| Compound | Symmetry | Theory | Volume per atom [Å^3/atom] |
|---|---|---|---|
| B2S2O9 | C2 | r2SCAN+rVV10 | 10 |
| NiLaB3O7 | Cmme | r2SCAN+U | 9 |
| AgIrTeO6 | P-31c | r²SCAN | 13 |
| manganese(II) tellurite (MnTeO3) | Pnma | r2SCAN+U | 13 |